compound	space group	functional	result
K2TeSe2	Imm2	r2SCAN	total magnetic moment per atom 0.0 μB/atom
KBCN	Ima2	r2SCAN+rVV10	volumetric mass density 1.76 g/cc; cohesive energy 5.14 eV atom⁻¹; electronic density of states at the Fermi level N(EF) 0.051 per eV per atom
beta-Pt3Nb	-	r2SCAN	computed energy band gap 0.0 eV
Ti2IrB2 (titanium iridium boride)	Cmmm	PBEsol	electron-phonon resistivity at 300 K along the direction of highest conductivity 9.41 μΩ-cm; resistivity anisotropy ρ_max/ρ_min 4.72; electrical resistivity of a square nanowire 8 nm wide at 300 K 12.7 μΩ-cm
ZrRuSi (zirconium ruthenium silicide)	P-62m	r2SCAN	volumetric mass density 7.68 g/cc; formation energy with respect to competing phases 10 meV per atom; cohesive energy 6.54 eV atom⁻¹; electronic density of states at the Fermi level N(EF) 0.43 per eV per atom
Pd2HgZn	I4/mmm	PBEsol	electron-phonon resistivity at 300 K along the direction of highest conductivity 2.62 μΩ-cm; resistivity anisotropy ρ_max/ρ_min 2.14; ρph(77 K) from Ziman's resistivity formula 0.80 μΩ-cm; relative temperature coefficient of the electron-phonon resistivity, d(ln ρ)/dT, at 300 K 0.35 % per K; Drude transport lifetime τtr at T = 300 K 25.9 fs; ħω_p (PBEsol) 6.83 eV
potassium triselenide	Cmc2_1	an optimally tuned hybrid (PBE-based, with a spin-orbit correction)	computed difference between the minimum direct gap and the fundamental gap with the optimally tuned hybrid functional 0.08 eV
K6NaAuSe3 (potassium sodium gold selenide)	P6_3mc	a learned potential, Reuss's bound at 300 K, on a structure that the potential relaxed and DFT didn't	Reuss bulk modulus at 300 K from a machine-learning interatomic potential 13.5 GPa
YSeI	Pmmn	r2SCAN	CBM effective mass 0.95 m₀
SrCaPd2P2 (strontium calcium palladium phosphide)	P-6m2	r2SCAN	smallest principal plasma frequency ħω_p 2.03 eV; solar absorptance αs (flat surface) 49 %; quasi-static Q_LSPR (−ε1/ε2) at 800 nm 1.63; reflectivity R(λ = 800 nm) 62 %; visible light transmittance of a film 10 nm thick 55 %; polarization contrast in reflectance at 800 nm 62 points
POBr9	P6_3	HSE06	computed energy band gap 3.0 eV
BiN	P63/mmc	r2SCAN	formation enthalpy 1.0 eV atom⁻¹
yttrium monotelluride	P4/nmm	PBEsol	logarithmically averaged phonon energy ħω_log 9.6 meV; London magnetic penetration depth of the defect-free crystal 58 nm; clean-limit coherence length 1396 nm; λep⟨(ħω)²⟩ 62 meV²
intermetallic BaLaTl2	Fm-3m	PBE	atomic volume 35 Å³ per atom
Ti2Mn3PtC (titanium manganese platinum carbide)	P4/mmm	r2SCAN	total magnetic moment per atom 0.9 μB/atom
MgNbC2O5	C2/m	r2SCAN, of the electrons alone, at long wavelengths	Δn 0.207; index of refraction 1.886